Calculated properties

formula & symmetry & system & theory & ⟨d(O–Ca)⟩ over 4 Ca neighbors of the defect O [Å] & total spin moment m$_{spin}$ [μ_B] \\
\hline
CaF2 & Fm-3m & O on F's site, charge -1, Td symmetry & r2SCAN & 2.215 & 0 \\